First-principles data

With r2SCAN+rVV10, we obtain for Pd substituting for Pt in Sr5PtAg2 (space group P-1) (1 in 4) a density of states within about 0.4 eV of the Fermi level of 0.575 states/eV per atom.

With sX-LDA, we obtain for InAl4P3Sb2 (space group R3m) a computed band gap of 0.8 eV.